Task: estimate the r2SCAN with HSE06 band edges result for O on As's site in Ga4AsP3 [P-43m] (in the growth that favours it most) (remark: further charges may be stable).
Answer: formation energy (EF = Eg/2) 2.12 eV

Task: estimate the r²SCAN result for the LaRhIrGe2(101) surface [P4/nmm] (a half-occupied layer of La termination above RhGe).
Answer: displacement of surface lanthanum atoms away from the middle of the slab -0.40 Å

Q: What does r2SCAN with HSE06 band edges give for Si on Ga's site in ZnGa2S4 [P-42m] (in the growth that favours it most) (remark: further charges may be stable)?
A: The defect formation energy at the valence band maximum (q = +1) is -1.32 eV and the defect formation energy at the valence band maximum (q = -1) is 4.99 eV.

Task: estimate the r²SCAN result for gold hopping between interstitial positions in YOF (yttrium oxyfluoride) [R-3m] (rhombohedral, q = +1).
Answer: migration barrier in the (0 0 1) plane 1.69 eV and upper bound on the 3D migration barrier 2.57 eV